DFT results

ordered Cd0.25Hg0.75Te (space group I-42m, No. 121), applied [001]–[110] shear of +2.25% by r2SCAN meta-GGA => calculated band gap Eg 0.00 eV
AlNb4 (space group I4/m), on the lattice of AlW4 by optB86b-vdW => calculated band gap Eg 0.00 eV